Simulation summary

Boltzmann equation in r2SCAN+rVV10 run on Cu1 La3 Se7 Si1 in P6_3 finished: r2SCAN BTE coherent share of κ_lat at 300 K = 8.39 %, anisotropy factor κ_lat(max)/κ_lat(min) at T = 300 K from the BTE with the r2SCAN meta-GGA = 1.26, minimum over directions of the lattice thermal conductivity κ_l at 300 K from r2SCAN Boltzmann transport = 1.73 W/m-K, mean relative phonon linewidth at 300 K (BTE, r2SCAN) = 1.31 %, orientation-averaged phonon thermal conductivity at 300 K from r²SCAN Boltzmann transport calculations = 1.88 W/m-K